Computed values

[r²SCAN] Nb2Cu3Ga [P63/mmc], (11-20) surface, slab: large: ΔE_F* (r2SCAN) = -1.794 eV
[r²SCAN] tetragonal LiZn2GaS4 (102) [No. 121]: surface energy γ = 0.58 J/m²
[r2SCAN+rVV10] orthorhombic La4P3S [No. 65]: E_f = -2.03 eV per atom
[the study of a defect (r2SCAN, against HSE06's band edges)] orthorhombic Y2HfO5 [No. 63], interstitial beryllium atom (Be(i)): formation energy of the defect with the Fermi level at mid-gap, under growth conditions that favour it = -1.60 eV, formation energy of the interstitial with the Fermi level at midgap, referenced to the pure element = -1.85 eV
[r²SCAN] monoclinic BiIrO4 [No. 15]: atomic volume = 12.3 A^3/atom
[HSEsol] tetragonal Ag8Cu8Zn8Sn7OsSe32 [No. 82]: calculated energy band gap = 0.83 eV
[r²SCAN] hexagonal Mg2Sn3O8 [No. 186]: density = 5.62 g/cm³, decomposition energy ΔEd (compound minus competing phases) = 67 meV per atom, atomisation energy per atom = 4.88 eV per atom
[HSE] Mo9O26 [P2/c]: magnetic moment = 0.03 Bohr magnetons per atom